Computed values

Within DD-r²SCANH with spin-orbit coupling, Cs2Hf2O5 [C2/m] is found to have a theoretical bandgap of 6.93 eV.
CsAs3O6 [P-3m1] was studied in DFT-HSE06, where its theoretical bandgap equals 3.41 eV.
B2Ca3N4 [Immm] was studied in r²SCANh, where its theoretical bandgap equals 2.45 eV.
Within DFT-r2SCAN, beryllium silicon nitride (BeSiN2) [Cmmm] is found to have a theoretical bandgap of 5.05 eV.